According to r2SCAN+rVV10, Al (001) on AlN (10−10) (remark: this method failed its lab check) has an interface separation energy of 2.14 J m⁻², a min(W_sep, 2γ_metal) of 2.14 J m⁻² and an angle of contact of 38 deg.
At the r2SCAN+rVV10 level, LaOF (101) [P4/nmm] on top of Bi2Se3 (0001) [R-3m] shows a work of separation per unit area of 0.39 J m⁻², a shortest distance across the interface of 3.30 Å and a dipole potential step across the interface of -0.14 eV.
According to r2SCAN+rVV10, Li2O (111) [Fm-3m] on top of MgO2H2 (0001) [P-3m1] has a work of separation per unit area of 0.82 J m⁻², a shortest distance across the interface of 1.66 Å and a dipole potential step across the interface of 0.32 eV.
According to r2SCAN+rVV10, GaN (110) [F-43m] on top of Ta2O5 (110) [C2/c] has a work of separation per unit area of 1.37 J m⁻², a shortest distance across the interface of 1.92 Å and a dipole potential step across the interface of 0.37 eV.
At the r2SCAN+rVV10 level, V (110) on CeO2 (111) (remark: this method failed a lab check: a work of adhesion's change between two substrates) shows an interface separation energy of 3.32 J m⁻², a min(W_sep, 2γ_metal) of 3.32 J m⁻² and an angle of contact of 82 deg.
According to r2SCAN+rVV10, Pb (001) on Pd2Si (0001) has an interface separation energy of 1.89 J m⁻², a min(W_sep, 2γ_metal) of 0.93 J m⁻², an angle of contact of 0 deg and a separation between the metal and substrate slabs of 2.05 Å.
At the r2SCAN+rVV10 level, Pb (111) on Mo5Si3 (101) shows an interface separation energy of 1.80 J m⁻², a min(W_sep, 2γ_metal) of 0.93 J m⁻², an angle of contact of 0 deg and a separation between the metal and substrate slabs of 2.01 Å.
At the r2SCAN+rVV10 level, TiN (100) [Fm-3m] on top of Y2Si2O7 (010) [C2/m] (remark: this method failed a lab check: work of separation) shows a work of separation per unit area of 0.99 J m⁻².
According to r2SCAN+rVV10, CdS (110) [F-43m] on top of HfO2 (110) [Fm-3m] has a work of separation per unit area of 0.79 J m⁻², a shortest distance across the interface of 2.23 Å and a dipole potential step across the interface of 1.26 eV.
At the r2SCAN+rVV10 level, HfMo2 (100) [Fd-3m] on top of GdTaO4 (001) [P2/c] (remark: this method failed a lab check: work of separation) shows a work of separation per unit area of 2.65 J m⁻².
According to r2SCAN+rVV10, ZrGe (110) [Pnma] on top of ZnSe (110) [F-43m] (remark: this method failed a lab check: work of separation) has a work of separation per unit area of 1.06 J m⁻².
According to r2SCAN+rVV10, MoS2 (0001) [P63/mmc] on top of GaAs (110) [F-43m] has a work of separation per unit area of 0.26 J m⁻², a shortest distance across the interface of 3.42 Å and a dipole potential step across the interface of 0.15 eV.
According to r2SCAN+rVV10, Si3N4 (10-10) [P31c] on top of CdTe (110) [F-43m] has a work of separation per unit area of 0.80 J m⁻², a shortest distance across the interface of 2.18 Å and a dipole potential step across the interface of -0.20 eV.
According to r2SCAN+rVV10, TaSb2 (10-1) [C2/m] on top of TaSe3 (10-2) [P21/m] has a work of separation per unit area of 0.30 J m⁻², a shortest distance across the interface of 2.92 Å and a work function difference (film minus the substrate) of -0.51 eV.
At the r2SCAN+rVV10 level, HfSiS (001) [P4/nmm] on top of HfO2 (110) [Fm-3m] (remark: this method failed a lab check: work of separation) shows a work of separation per unit area of 0.87 J m⁻².
According to r2SCAN+rVV10, Al (111) on Re-terminated ReB2 (0001) has an interface separation energy of 4.57 J m⁻², a min(W_sep, 2γ_metal) of 2.06 J m⁻², an angle of contact of 0 deg and a separation between the metal and substrate slabs of 2.10 Å.